## Ca2Rh5Ga2Sn (space group P4/mbm)
r²SCAN results
CIELAB lightness L*: 78
CIE 1976 a* coordinate: 2
CIELAB yellow-blue coordinate b*: 8
C* value in CIELAB color space: 8

## monoclinic HgGeSe (space group C2/m, #12)
r2SCAN+rVV10 results
density of states at the Fermi level: 0.11 per eV per atom

## orthorhombic YMnAl (space group Imma, #74)
r²SCAN results
density of states at the Fermi level: 0.79 per eV per atom

## orthorhombic Hf$_4$Fe$_3$Ni (space group Pmmm, #47)
r²SCAN results
E$_{form}$: -0.20 eV/atom

## K2NaRhF6 (space group Fm-3m)
r²SCAN results
single-crystal elastic constant C11: 115 GPa
single-crystal elastic constant C12: 20.6 GPa
single-crystal elastic constant C44: 19.2 GPa

## trigonal Ti$_4$Ge$_2$CO (space group P$\bar{3}$m1, #164)
r²SCAN results
unscreened Drude ħω_p: 3.90 eV
minimum Drude plasma frequency over polarization directions: 2.84 eV
lowest-energy plasmon: 16.65 eV
plasmonic figure of merit −ε′/ε″ at 633 nm: 0.07
α$_s$ (opaque sample): 41 %
visible transmittance T$_{vis}$ at a film thickness of 10 nm: 25 %

## rhombohedral BaAgAuIn (space group R3m, #160)
r²SCAN results
interband part of Im ε(ω) at a photon energy of 3 eV: 4.9
interband part of Im ε(ω) at a photon energy of 5 eV: 4.6

## hexagonal DyRhBi (space group P$\bar{6}$2m, #189)
r²SCAN results
avg. Bader charge (Dy): 1.57 e
avg. Bader charge (Rh): -1.19 e
avg. Bader charge (Bi): -0.38 e

## orthorhombic Mg$_3$MnN$_3$ (space group Cmcm, #63)
r²SCAN results
n-type DOS effective mass: 4.8 m_0
effective density of states for electrons at room temperature: 2.7e+20 cm⁻³
separation between the lowest conduction band and the next one of the same spin: 0.01 eV
hole effective mass: 0.79 m_0
hole density-of-states effective mass: 4.9 m_0
effective DOS N$_v$ (T = 300 K): 2.7e+20 cm⁻³

## monoclinic Sn$_6$TeSe$_2$S$_3$ (space group C2/m, #12)
r2SCAN+rVV10 results
N(E$_F$) including spin-orbit coupling: 0.03 per eV per atom

## Zr6SnN (space group R-3)
r²SCAN results
single-crystal elastic constant C15: -9.1 GPa

## orthorhombic BrF$_3$ (space group Cmc2$_1$, #36)
r2SCAN+rVV10 results
bromine 4p occupation number per atom: 3.3
occupied Br 4p band center relative to the valence band maximum: -4.36 eV
fluorine 2p occupation number per atom: 5.4
occupied F 2p band center relative to the valence band maximum: -3.91 eV

## rhombohedral SrLaAsS (space group R3m, #160)
r2SCAN+rVV10 results
VB1–VB2 splitting: 0.00 eV

## hexagonal AgAuGa$_2$O$_4$ (space group P$\bar{6}$m2, #187)
r2SCAN shifted to the HSE06 gap results
n(0): 2.41
high-frequency relative permittivity: 5.81
RI at 589 nm: 2.57
static electronic birefringence: 0.256
birefringence Δn at 589 nm: 0.369
direct absorption onset at α = 1 μm⁻¹: 3.01 eV

## CuCoTeO6 (space group Pc)
r2SCAN+U results
nearest-neighbour bond length d(Co–O): 1.90 angstrom
nearest-neighbour bond length d(Te–O): 1.92 angstrom
nearest-neighbour bond length d(Cu–O): 1.95 angstrom

## orthorhombic FrCuPaS$_3$ (space group Cmcm, #63)
r2SCAN+rVV10 results
nearest-neighbour bond length d(Cu–S): 2.31 angstrom
nearest-neighbour bond length d(Pa–S): 2.72 angstrom
nearest-neighbour bond length d(Fr–S): 3.56 angstrom